CsFe4KMnO9 in No. 63 was studied in r²SCAN+U, where its mass density equals 4.57 g/cm^3 and its decomposition energy ΔEd (compound minus competing phases) equals 22 meV atom⁻¹. Within r2SCAN, BSiZr in No. 194 is found to have a mass density of 5.48 g/cm^3, a decomposition energy ΔEd (compound minus competing phases) of 296 meV atom⁻¹, an atomization energy per atom of 6.08 eV/atom and a DOS at EF of 0.56 per eV per atom. Within r2SCAN, niobium(III) iodide in No. 193 is found to have a mass density of 4.95 g/cm^3, a decomposition energy ΔEd (compound minus competing phases) of 24 meV atom⁻¹ and an atomization energy per atom of 3.16 eV/atom. Within r²SCAN+rVV10, lead tantalum oxide (PbTaO4) in No. 15 is found to have a mass density of 9.42 g/cm^3, a decomposition energy ΔEd (compound minus competing phases) of 4 meV atom⁻¹ and an atomization energy per atom of 6.17 eV/atom. Within r²SCAN+D4, AgCNO in Cmcm is found to have a mass density of 4.21 g/cm^3 and a decomposition energy ΔEd (compound minus competing phases) of 893 meV atom⁻¹. When it is measured, the density is 4.107 g/cm³ (orthorhombic, single crystal, X-ray density, X-ray diffraction). Cl5PS2 in No. 1 was studied in r²SCAN+D4, where its mass density equals 1.93 g/cm^3 and its decomposition energy ΔEd (compound minus competing phases) equals 65 meV atom⁻¹. ordered Li3Ta0.5Nb0.5S4 in No. 216 was studied in r2SCAN, where its mass density equals 2.13 g/cm^3, its decomposition energy ΔEd (compound minus competing phases) equals 52 meV atom⁻¹ and its atomization energy per atom equals 4.29 eV/atom. the Mn-Ni-In compound Mn4Ni2In in No. 123 was studied in r2SCAN, where its mass density equals 6.96 g/cm^3, its decomposition energy ΔEd (compound minus competing phases) equals 150 meV atom⁻¹, its atomization energy per atom equals 3.55 eV/atom and its DOS at EF equals 0.40 per eV per atom. Within PBE, cubic dimagnesium stannide is found to have a mass density of 3.51 g/cm^3, a decomposition energy ΔEd (compound minus competing phases) of -19 meV atom⁻¹, an atomization energy per atom of 2.25 eV/atom and a DOS at EF of 0.09 per eV per atom. Measurements on it find a density of 3.59 g/cm³ (300 K, X-ray). Within r²SCAN+U, manganese molybdenum oxide (MnMo2O6) in No. 58 is found to have a mass density of 5.53 g/cm^3 and a decomposition energy ΔEd (compound minus competing phases) of 36 meV atom⁻¹. potassium manganese copper phosphide (KMn3CuP3) in No. 25 was studied in r2SCAN, where its mass density equals 3.94 g/cm^3, its decomposition energy ΔEd (compound minus competing phases) equals 32 meV atom⁻¹, its atomization energy per atom equals 3.61 eV/atom and its DOS at EF equals 0.24 per eV per atom. Within r2SCAN, lithium calcium hydride (LiCaH3) in No. 74 is found to have a mass density of 1.71 g/cm^3 and an atomization energy per atom of 2.70 eV/atom. Within r2SCAN, WON in P21/m is found to have a mass density of 11.53 g/cm^3 and a DOS at EF of 0.43 per eV per atom. Within r2SCAN, rubidium sodium vanadium oxide (Rb2NaVO4) in No. 82 is found to have a mass density of 3.55 g/cm^3, a decomposition energy ΔEd (compound minus competing phases) of 46 meV atom⁻¹ and an atomization energy per atom of 4.66 eV/atom. Within r2SCAN, rutile-type iridium(IV) oxide is found to have a mass density of 11.70 g/cm^3, a decomposition energy ΔEd (compound minus competing phases) of -249 meV atom⁻¹, an atomization energy per atom of 5.22 eV/atom and a DOS at EF of 0.47 per eV per atom. In experiments on it, the density is 11.7 g/cm³ and the cohesive energy is 4.6736 eV per atom (tetragonal, 0 K). Within r2SCAN, FKO2V in No. 25 is found to have a mass density of 3.31 g/cm^3, a decomposition energy ΔEd (compound minus competing phases) of 104 meV atom⁻¹ and an atomization energy per atom of 5.10 eV/atom.